Simulation summary

An ultrathin sheet of AlBN2 was studied in r2SCAN, where its E_vac − E_VBM equals 5.53 eV.